AlIrTa (P6̄2m); vdW-DF-cx; D(E) averaged from about 0.2 eV below to about 0.2 eV above EF: 0.392 states/eV per atom
MgPt₂Y (Fm3̄m); DFT (LDA); D(E) averaged from about 0.2 eV below to about 0.2 eV above EF: 0.476 states/eV per atom; Fermi velocity averaged over the Fermi surface: 7.672 10⁵ m/s; isotropic shear modulus μ (Hill approximation): 22.30 GPa; Hill Young's modulus EH: 63.33 GPa; second-order elastic constant C11: 145.3 GPa; second-order elastic constant C12: 124.6 GPa
AlScZr₂ (P4/mmm); HSE12s; D(E) averaged from about 0.2 eV below to about 0.2 eV above EF: 0.808 states/eV per atom; Fermi velocity averaged over the Fermi surface: 3.188 10⁵ m/s
B₃Nb (R3̄m); DFT-PBEsol; D(E) averaged from about 0.2 eV below to about 0.2 eV above EF: 0.417 states/eV per atom; isotropic shear modulus μ (Hill approximation): 191.1 GPa; Hill Young's modulus EH: 455.9 GPa; second-order elastic constant C11: 532.9 GPa; second-order elastic constant C12: 113.7 GPa; second-order elastic constant C13: 135.7 GPa